When the O-decorated Σ17 [001](530) symmetric tilt GB of bcc-Mo (interstitial site, solute coverage 3.46 atoms/nm²) is calculated with DFT (r2SCAN) (remark: the solute changed the boundary's structure), the minimum O-Mo distance is 2.07 angstrom, the Bader charge q_B of the O impurity is -1.25 e and the segregation-induced normal expansion of the grain boundary, relative to the undecorated boundary is 0.24 angstrom.